First-principles data

[r2SCAN] amorphous InGaZnO4 with a low mass density of 5.53 g cm⁻³, Ga atom (with a share of the trapped electrons; neighbours O at 1.81, 1.91 and 1.96 Å; nearest metal In at 2.60 Å; 1.54 Å from the defect) at an O vacancy (charge 0; the missing O was bonded to 1 In and 2 Ga; nearest metals Ga at 1.5 Å, In at 1.7 Å, Ga at 2.5 Å, Zn at 3.3 Å and In at 3.4 Å) (remark: a learned potential made the glass): excess s-electron population in the atomic sphere over that of the same atom in the absence of the defect = 0.09